| Compound | Symmetry | Case | Functional | Result |
|---|---|---|---|---|
| TaMoS3Se | Cm | Cl dopant on a S site (site 1 of 3), 1 in 18 | r2SCAN+D3(BJ) | N(E) within ~0.4 eV of EF 0.428 states/eV per atom |
| K2AuBr4 | P4/mmm | neutral Au-on-Br antisite, 28-atom cell | hybrid DFT (HSE06) | N(E) within ~0.4 eV of EF 0.149 states/eV per atom |
| Nb3Mo4 | R-3 | Ta dopant on a Nb site, 8.33% Ta | DFT-PBEsol | N(E) within ~0.4 eV of EF 0.616 states/eV per atom |
| Ta5Si3N | P63/mcm | vanadium dopant on a Ta site (17-fold site), 10% V | rev-vdW-DF2 | N(E) within ~0.4 eV of EF 0.425 states/eV per atom |
| Zr2VAl3 | R-3m | Si dopant on an Al site, 1 in 12 | DFT-PBEsol | N(E) within ~0.4 eV of EF 0.884 states/eV per atom |
| LaAuIn5 | P4/mmm | neutral La-on-In antisite (12-fold site), 28-atom cell | HSE12s | N(E) within ~0.4 eV of EF 0.370 states/eV per atom |
| V2CoAl | I4/mmm | - | hybrid DFT (HSE06) | N(E) within ~0.4 eV of EF 0.372 states/eV per atom; spin polarisation near the Fermi level -8.25 %; largest local magnetic moment (spin contribution) 1.500 Bohr magnetons |
| beta1-Cu3Al | Fm-3m | Au dopant on an Al site, 1 in 8 | hybrid DFT (HSE06) | N(E) within ~0.4 eV of EF 0.220 states/eV per atom |